Calculated properties

Crystal, Symmetry, System, Method, Lowest zone-center optical phonon frequency (negative if imaginary) [1/cm]
MoRh, R-3m, -1% biaxial strain in the (0001) plane, DFT-PBEsol, 121.5
SnSi3O8, Immm, -, SevenNet-l3i5 (machine-learned potential), 88.14